According to DFT-r2SCAN, AlIn₅N₆ (space group P4̄m2) has a formation energy of -0.30 eV/atom. At the MACE-MPA-0 (machine-learned potential) level, TiTaGe (space group P6̄2m) shows a formation energy of -0.50 eV/atom. According to GAM, ordered CdSe₀.₂₅Te₀.₇₅ (space group Cmmm) has a formation energy of -0.16 eV/atom. At the DFT-HSE06 level, SnAu₃Cu₂ (space group C2/m) (remark: doubtful: it relaxed to a cell whose proportions differ from the given one's by over 8%) shows a formation energy of -0.06 eV/atom. At the DFT-HSE06 level, ordered Ta₀.₁₂₅Nb₀.₈₇₅ (space group P4/mmm) shows a formation energy of 0.00 eV/atom. At the DFT-HSE06 level, V₃TiZr₂O₂ (space group Imm2) shows a formation energy of -1.21 eV/atom. According to MS1, NiLaCa₂Sr (space group P4/mmm) has a formation energy of -0.05 eV/atom. At the PBEsol+D3(BJ) level, Rb₄HFBr₂ (space group P2/m) (remark: doubtful: it includes the strain energy of another functional's geometry) shows a formation energy of -1.72 eV/atom. According to AM05, TiBaS₃ (space group P4mm) has a formation energy of -1.61 eV/atom. At the PBEsol+SOC level, HgSnS₂ (space group C2) (remark: doubtful: it includes the strain energy of another functional's geometry) shows a formation energy of -0.28 eV/atom. According to DFT-HSE06, InBiO4 (space group P2/c) has a formation energy of -1.09 eV/atom. At the DFT-PBEsol level, Al₂NiPd₃La₂ (space group P3m1) shows a formation energy of -0.75 eV/atom. At the PET-MAD-S 1.6 (machine-learned potential) level, InRu₃Nb₂ (space group P4/mmm) shows a formation energy of -0.31 eV/atom. According to r2SCAN+rVV10, Zr₃STe₅ (space group P3m1) has a formation energy of -1.19 eV/atom. At the DFT-r2SCAN level, In3Al2P3Sb2 (space group R3m) shows a formation energy of -0.32 eV/atom. According to HSE06+D3(BJ), WTeCl₄ (space group P1̄) has a formation energy of -0.70 eV/atom.